Calculated properties

HSE gives PbNiPtCd in F$\bar{4}$3m an E$_{form}$ of -0.07 eV per atom.

r²SCAN+rVV10 predicts that TlSiTe$_{3}$ in P$\bar{3}$1m has an E$_{form}$ of -0.11 eV per atom.